Fe3Sn2Ge in #191, uud spin arrangement
functional: DFT-r2SCAN
remark: doubtful
density of electronic states g(E) within roughly 0.2 eV on either side of the Fermi level: 0.696 states/eV per atom
total energy with respect to the ferromagnetically initialised state: 319.5 meV per Fe atom